{"formula": "F₅Lu₂ORb", "sg": "P3m1, trigonal", "xc": "r²SCAN", "density [g/cm3]": 6.72, "E_hull (compound itself excluded from the hull) [meV atom⁻¹]": 81, "cohesive energy [eV atom⁻¹]": 5.75}